PET-OMAD-S (machine-learned potential) predicts that MoS$_3$Se$_5$W$_2$Zr (Pm) (remark: doubtful: it includes the strain energy of another functional's geometry) has a mixing energy relative to ZrW$_2$MoS$_8$ and ZrW$_2$MoSe$_8$ in the Pmm2 structure of 4.401 meV/atom.